Calculated properties

[r²SCAN] In-Ga-O in the amorphous phase (In:Ga at. ratio 1:1), O atom (bonded to 2 In and 1 Ga; 3.51 Å from the defect) at an O vacancy (charge +2; the missing O was bonded to 1 In and 2 Ga; nearest metals Ga at 2.1 Å, In at 2.3 Å, Ga at 2.4 Å, Ga at 3.0 Å and In at 3.5 Å) (remark: not checked against measurements; a learned potential made the glass; without the cell's charged background, about 0.2 eV higher per unit of positive charge; with the core hole its sign may differ): initial-state O 1s binding-energy shift (relative to its element's mean in the defect-free film) = 0.04 eV, initial-state O 1s binding-energy shift (relative to the same atom without the defect) = 0.09 eV
[r²SCAN] Ge in Fd-3m, ordered alloy with Al on 1 of 16 Ge sites, neutral Ge15Al cell of symmetry F-43m, in tension along [111], other stresses relaxed: true tensile stress (at 1% tensile strain) = 1.24 GPa, true tensile stress (at 2.5% tensile strain) = 3.10 GPa, true tensile stress (at 5% tensile strain) = 6.00 GPa, true tensile stress (at 7.5% tensile strain) = 8.72 GPa, true tensile stress (at 10% tensile strain) = 10.9 GPa, true tensile stress (at 12.5% tensile strain) = 12.8 GPa
[r²SCAN] Rh(111)/Si-terminated 3C-SiC(111) coincidence interface containing Ni, Γ = 1/0.75 atoms/nm², 4:3 interface supercell, twisted by 30°, SiC lattice strained 0.7% and 0.7% (remark: not checked against measurements; an idealized interface, with no sites tried inside the SiC): segregation energy from a substitutional site in bulk Rh (negative if bound) (most stable site) = -0.11 eV
[r2SCAN+rVV10 on rev-vdW-DF2 geometries] β-Si3N4(0001) with 6.0 OH and 6.0 NH per nm², ordered monolayer of the silanetriol C12H25F3O3Si (O-H* + R-Si(OH)3 → O-Si(OH)2R* + H2O, R = 12,12,12-trifluorododecyl), 2 molecules per nm², 1 per cell (remark: this kind of calculation missed its lab check; such changes were mostly too negative; the silanes aren't cross-linked): change in work function on coating (the step in the vacuum level, with no band bending) = -0.27 eV
[r²SCAN] cubic CeO₂, potassium in an interstitial position (Kᵢ) (remark: a lower state may be missing): unpaired electrons (charge +1) = 0.0, unpaired electrons (charge 0) = 1
[r2SCAN+rVV10//rev-vdW-DF2] Al(N(CH₃)₂)* + H* = Al* + HN(CH₃)₂* on Al-terminated Ni₂Al₃(10-11) (remark: this method puts whole depositions too far uphill): reaction energy (each species adsorbed separately) = 0.18 eV
[r2SCAN molecular dynamics] initially bare MgO(100), then modified (O replaced by 2 Cl: 5.7 per nm²), recoil ejection of Mg from the surface, kick along the outward normal to the Mg atom, which has 6 Mg-Cl bonds to the surface and lies 1.42 Å below the highest atom, 1.41 nm² cell at 0 K, one trajectory after a recoil of 11.52 eV: kinetic energy of the Mg along the normal (at 44.86 fs) = 3.88 eV, kinetic energy of the Mg along the normal (at 55.12 fs) = 2.97 eV, kinetic energy of the Mg along the normal (at 64.77 fs) = 2.36 eV, kinetic energy of the Mg along the normal (at 77.98 fs) = 1.73 eV, kinetic energy of the Mg along the normal (at 93.4 fs) = 1.27 eV, kinetic energy of the Mg along the normal (at 107.96 fs) = 1.03 eV
[HSE06 on r2SCAN geometries] Si in Fd-3m, no. 227, interstitial F at the 90° Shockley partial, Burgers vector 1/6⟨112⟩, line along ⟨110⟩, glide plane (111), core structure: glide set, with the single-period reconstruction, one defect per 15.4 Å of line (remark: the same calculation in r2SCAN missed its lab check; the clean core has a lower form, which was corrected for): binding energy to the dislocation (positive if they attract, Fermi level 0.1 eV above the valence band) = 0.80 eV, binding energy to the dislocation (positive if they attract, Fermi level 0.98 eV above the valence band) = 0.96 eV
[r2SCAN+rVV10] Zn and Ge co-doped wurtzite AlN (25% and 25% of cation sites, respectively), zero stress, single Al₂₄Zn₁₂Ge₁₂N₄₈ SQS, homogeneous polarization switching via the nonpolar h-BN-like phase (remark: this method missed its lab check; real films switch at far lower fields): intrinsic coercive field from the path's steepest slope (forward) = 42.3 MV/cm, intrinsic coercive field from the path's steepest slope (backward) = 39.7 MV/cm
[PBEsol on r2SCAN geometries] TiB₂ in P6/mmm, no. 191, vacancy-mediated migration of chromium, substitutional on the Ti site, paired with V_Ti: magnetic moment of Cr (in the lowest state) = 0 μB
[optB88-vdW//rev-vdW-DF2] reaction chd* → cyclo[CH2CHCHCHCHCH]* + H* on Ir(111) precovered with 2.5 Me-amd per nm², 1.61 nm² cell, Me-amd: N,N'-dimethylacetamidinate, chd: 1,3-cyclohexadiene (remark: the same calculation in rev-vdW-DF2 missed its lab check on clean surfaces' barriers): activation barrier from the adsorbed reactant = 0.86 eV
[scalar-relativistic CCSD(T)] an isolated pair of neutral Si and Ti atoms, lowest electronic state found, head-on collision, by centre-of-mass energy (remark: not checked against measurements; a point of its curve is missing): distance of closest approach (at 1 eV) = 1.734 Å, distance of closest approach (at 3 eV) = 1.624 Å
[r²SCAN] Ga-Zn-O in the amorphous phase (Ga:Zn at. ratio 2:1), Ga atom (bonded to 4 O; 3.67 Å from the defect) at interstitial H (charge +1; as a hydroxyl; nearest metals Zn at 2.4 Å, Ga at 2.5 Å, Ga at 2.8 Å, Ga at 2.8 Å and Ga at 2.9 Å) (remark: such values missed their lab check; a learned potential made the glass; includes a lasting rearrangement of the glass): quadrupole coupling C_Q of ⁷¹Ga = -11.7 MHz, field-gradient asymmetry η = 0.59
[r²SCAN] In-Zn-O in the amorphous phase (In:Zn at. ratio 5:1), O atom (bonded to 3 In and 1 Zn; 2.88 Å from the defect) at interstitial H (charge -1; as a hydroxyl; nearest metals In at 2.4 Å, Zn at 2.5 Å, In at 2.7 Å, In at 2.9 Å and In at 2.9 Å) (remark: not checked against measurements; a learned potential made the glass; it may ionize in a larger cell; metals trap two of the electrons, and in HSE06 such forms are almost never as stable as charge +1; without the cell's charged background, about 0.2 eV higher per unit of positive charge; with the core hole its sign may differ): initial-state O 1s binding-energy shift (relative to its element's mean in the defect-free film) = -0.10 eV, initial-state O 1s binding-energy shift (relative to the same atom without the defect) = -0.22 eV
[PBE0-D3(BJ) on r2SCAN+rVV10 geometries] glassy GeSe, reaction Ge-Se + HF → Ge-F + H-Se of one molecule with one Ge-Se bond, at a typical bond of length 2.37 Å, where the Ge under attack has 2 Se and 2 Ge neighbors and the departing Se has 2 Ge, at 107° to the bond (remark: a learned potential made the glass): computed gap of the cell at Γ (before the molecule comes) = 1.92 eV, computed gap of the cell at Γ (with the molecule beside it, before it reacts) = 1.97 eV, computed gap of the cell at Γ (at the transition state) = 1.89 eV, computed gap of the cell at Γ (in the product) = 1.88 eV
[rev-vdW-DF2] dissociation of adsorbed CH₃OH to adsorbed CH₃ and OH on the Ru(0001) surface with CO preadsorbed at a coverage of 5.9 nm⁻², 1.02 nm² surface supercell (remark: not checked against measurements): reaction energy (each species adsorbed separately) = -0.75 eV